Computed values

r2SCAN predicts that an In atom (bonded to 6 O and 1 H; to 6 O without the defect; 2.05 Å from the defect) at an O vacancy holding one H (charge +1; as H on metal; the missing O was bonded to 4 In; nearest metals In at 2.1 Å, In at 2.2 Å, In at 2.3 Å, In at 2.6 Å and In at 3.5 Å) in a-InGaZnO (In:Ga:Zn = 10:1:1) (remark: such values missed their lab check, which had only other elements; a learned potential made the glass) has a quadrupole coupling C_Q of ¹¹⁵In of -218 MHz and a field-gradient asymmetry η of 0.57.
PBEsol ΔSCF on r²SCAN+rVV10 geometries gives a surface Al atom (bonded to 3 N, and to S of the adsorbate; level with the adsorbate-free surface's top heavy atom; Al-N 1.80 to 1.92 Å, Al-adsorbate S 2.54 Å) beside reacted EtSH (split into C2H5S (on Al) and H (on N)) on AlN(101̄0) (clean surface) (θ = 1.08 nm⁻²) (remark: its lab check passed, but had no case like this; its calibration, in a metal, may not carry over; other products may be lower) a core-level Al 2p3/2 binding energy (from the vacuum level of the adsorbate-free surface, calibrated to one measured line) of 77.90 eV.
PBE0-D3(BJ)//ωB97X-D3(BJ) predicts that the gas-phase dissociation RhMe3 → RhMe2 + CH3 (remark: not checked against measurements) has a bond dissociation energy at 0 K of 2.38 eV.
HSE06 predicts that a Si dangling bond back-bonded to three Si atoms near the Al₂O₃/Si(001) interface (depth 0.6 Å in the Si, lower (001) face against Al₂O₃, interface 2) (remark: one site in one model; this method failed its lab check) has an effective correlation energy U (charge 0) of 0.74 eV.
r²SCAN+rVV10 predicts that ZrBr₄ adsorbed on the α-cristobalite SiO₂ (101) surface (4.9 single silanols nm⁻²) (molecularly adsorbed at 0.61 per nm²) has a deformation energy of the surface of 0.54 eV, a deformation energy of the adsorbate of 1.10 eV, an interaction energy of the deformed adsorbate and surface of -2.74 eV, a nonlocal dispersion term of the adsorption energy of -0.50 eV, a zero-point energy change on adsorption of 0.02 eV and a highest harmonic wavenumber of the adsorbate of 297 cm-1.
optB88-vdW//rev-vdW-DF2 gives the reaction SiHCH₂CHCH₂(a) → SiCH₂CHCH₂(a) + H(a) on RhSi(011) in the MnP structure with Si termination (axes b < a < c) (remark: the same calculation in rev-vdW-DF2 missed its lab check; the saddle has no imaginary mode on a rigid slab) an activation barrier from the adsorbed reactant of 0.50 eV.
PBE0-D3(BJ)/SMD//B3LYP-D4 predicts that the aqueous etch step in which water, assisted by HF, cleaves the Si-Si bond of the Si cluster model SiH₂(SiH₃)-SiH₃ (adduct-free direct pathway, 1 M etchant, 3 added explicit waters) (remark: this method missed its lab check) has a Gibbs energy barrier at 25 °C (largest rise from the reactants or any minimum reached first) of 142.7 kJ/mol and a log10 of the Eyring rate per bond in s⁻¹ (25 °C, 1 mol/L of etchant) of -12.2.
r2SCAN gives a Ga atom (bonded to 4 O; 3.86 Å from the defect) at an O vacancy (charge 0; the missing O was bonded to 4 Ga; nearest metals Ga at 1.3 Å, Ga at 1.6 Å, Ga at 2.3 Å, Ga at 2.3 Å and Ga at 3.4 Å) in amorphous In-Ga oxide (In:Ga = 1:5) (remark: not checked against measurements; a learned potential made the glass; with the core hole its sign may differ) an initial-state Ga 1s binding-energy shift (relative to its element's mean in the defect-free film) of 0.38 eV and an initial-state Ga 1s binding-energy shift (relative to the same atom without the defect) of 0.13 eV.